DFT results

## Al2W3Ti3C4 (P-3m1), -2.25% equibiaxial strain in (10-10), other strain components zero
DFT (PBE) results
mean NN distance: 2.200 angstrom
minimum distance from Al to its nearest neighbors: 2.734 angstrom
maximum distance from Al to its first-shell neighbors: 3.010 angstrom

## W2SSe3 (P3m1)
HSE06@PBE results
calculated bandgap: 1.23 eV

## In2PbP2 (Cmcm), +1.6% uniaxial strain along [100]
DFT (PBEsol) results
strain-induced change in total energy: 2.117 meV per atom
σ (uniaxial, tension positive): 1.817 GPa

## rock-salt zirconium(IV) carbide (Fm-3m)
DFT-LDA results
DOS within ~0.2 eV of E_F: 0.153 states/eV per atom
avg. Fermi velocity v_F: 5.549 10⁵ m/s

## Al4PAs3 (P-43m)
GFN1-xTB (tight binding) results
remark: without LO-TO splitting
maximum zone-center phonon frequency (no LO-TO splitting): 387 1/cm

## Cd4SSe2Te (P3m1), P3m1 order with 40% unlike pairs
DFT (PBEsol) results
cell volume per atom: 28.8 Å^3/atom

## WNbCN (Pmm2), -1.5% biaxial strain parallel to (010)
PET-OMat-S (machine-learned potential) results
strain-induced change in total energy: 12.43 meV per atom
direction-averaged in-plane stress σ_ip (positive for tension): -12.56 GPa

## Al2Ni2MgO7 (C2/c)
r2SCAN meta-GGA results
net magnetization: 0.00 μB/atom